DFT results

Calculations on a neutral Sc vacancy in ScZrSi [P4/nmm] (24-atom cell) with vdW-DF-C09 yield a density of states within about 0.4 eV of the Fermi level of 0.844 states/eV per atom.
With MACE-MPA-0 (machine-learned potential), we obtain for intermetallic Mg3ZrCu4 [#166] a lowest optical phonon at the zone centre (negative if imaginary) of 80.64 cm⁻¹.
With r2SCAN, we obtain for the (010) face of AuCoS2 (gold cobalt sulfide) [#13] (6.6 Å thick) a work function of 4.97 eV.
Calculations on intermetallic Sc3Hf2ZrIr6 [#65] with PBEsol yield a bulk modulus of 189 GPa.
With vdW-DF-cx, we obtain for TiVN [Cmmm] a density of states within about 0.4 eV of the Fermi level of 0.729 states/eV per atom.
With PBEsol, we obtain for gallium-site cadmium (CdGa) (site 1 of 2) in intermetallic MgScGa6 [#123] (substitution level 1/24) a substitution energy of 0.28 eV.
Calculations on intermetallic Ir14PtAl3 [#6] (dopants close together) with PBEsol yield a density of states within about 0.4 eV of the Fermi level of 0.856 states/eV per atom and an interaction energy of the pair (negative for attraction) of 0.164 eV.
Calculations on LaScCo2GeSi [Imm2] with r2SCAN yield a calculated band gap of 0.00 eV.